Calculations on tetragonal ZrO2 (+3% shear strain between [100] and [001]) with PBEsol yield a static dielectric constant ε_0 of 47.9. In experiments on unstrained ZrO2 (tetragonal, P42/nmc), the static permittivity is 26 (ceramic, 298 K, at 100 kHz). With PBEsol, we obtain for ilmenite ZnSnO3 (-1.5% biaxial strain in the (0001) plane) a static dielectric constant ε_0 of 14.0. Calculations on rhombohedral KRb2TlCl6 [R-3] with SG4 yield a static dielectric constant ε_0 of 7.3. Calculations on orthorhombic SrO3 [Aea2] with r2SCAN yield a static dielectric constant ε_0 of 9.0. With r2SCAN+D4, we obtain for orthorhombic Li2O [Pnma] a static dielectric constant ε_0 of 12.9. When Li2O (Fm-3m) is measured, the static permittivity is 6 (at 7-15 GHz, before irradiation, microwave cavity perturbation). With r2SCAN, we obtain for cubic LaInF6 [Fm-3m] (-1% biaxial strain in the (001) plane) a static dielectric constant ε_0 of 6.3. Calculations on orthorhombic ordered In0.75Al0.25P0.75As0.25 [Amm2] (+2.4% biaxial strain in the (010) plane, other dimensions held) with r2SCAN (remark: doubtful) yield a static dielectric constant ε_0 of 12.9. Calculations on rhombohedral BeZn3SeTe3 [R3m] with PBEsol (remark: doubtful) yield a static dielectric constant ε_0 of 11.2. Calculations on tetragonal Rb2HfCl4Br2 [I4/mmm] with r2SCAN yield a static dielectric constant ε_0 of 8.0. Calculations on rhombohedral Bi2ScAlO6 [R3] (+1.5% biaxial strain in the (0001) plane) with r2SCAN (remark: doubtful: two programs disagree under PBEsol) yield a static dielectric constant ε_0 of 37.5. With PBEsol, we obtain for MgCd2HgS4 [Amm2] (remark: doubtful) a static dielectric constant ε_0 of 11.0. With PBEsol, we obtain for cubic K2LiGaF6 [Fm-3m] a static dielectric constant ε_0 of 8.5.